Calculated properties

Q: What does HSE06-D3(BJ)//r2SCAN+rVV10 give for the etch step (*O)3HfF + H2O(g) → (*O)2HfF(OH)···*OH (H2O adding across the Hf-O back bond; Hf in place of the reacting Si atom) on α-cristobalite SiO2(101) at a single-silanol coverage of 4.9 groups/nm² (in-plane cell area of 1.63 nm²) (remark: not checked against measurements)?
A: The E_ads = E(surface + reactant) − E(surface) − E(reactant) is -1.01 eV, the energy of reaction (infinitely separated reactants to product) is -0.29 eV and the reaction energy at the most favourable site found (product relative to separated reactants) is -0.65 eV.

Task: estimate the ωB97M-V//r2SCAN+rVV10 result for the etch step (*Si)SiF3 + HF(g) → *SiH + SiF4(g) (HF breaking the last Si-Si back bond) on H-terminated Si(111) with one H per top-layer Si atom (cell area 1.15 nm²) (remark: not checked against measurements).
Answer: E_ads of the reactant prior to reaction (more negative = stronger binding) -0.21 eV, ΔE_rxn (separated reactants → separated products) -1.23 eV, energy of reaction from the isolated reactants to the adsorbed products, without desorption -1.35 eV and product desorption energy 0.12 eV